Calculated properties

hydroxylated (101) face of α-cristobalite SiO₂ with 4.9 OH nm⁻² present as single silanols, band of the Hf-Cl stretch of Cl bonded to Hf (2 modes per cell) at the reacting site after the step O-HfCl3* + tBuOH → O-HfCl2(OtBu)* + HCl (earlier: HfCl4 binds at O-H and loses Cl as HCl), cell area 1.6 nm² by r2SCAN+rVV10 (remark: such values missed their lab check in r2SCAN+rVV10; the product may have lower forms; less sure, as it couples to atoms that were held) → intensity-weighted centroid of the harmonic frequencies 361 cm⁻¹, harmonic wavenumber ν̃ of the deuterated analogue (D instead of H) 343 cm⁻¹